formula & system & theory & remark & min E$_{seg}$ vs. substitutional solute in bulk Rh (E$_{seg}$ < 0: segregation favored) [eV] \\
\hline
S at the Σ5 (210)[001] symmetric tilt grain boundary in fcc Rh & one solute atom per 0.81 nm² & RPBE & the same calculation in r2SCAN missed its lab check & -1.66 \\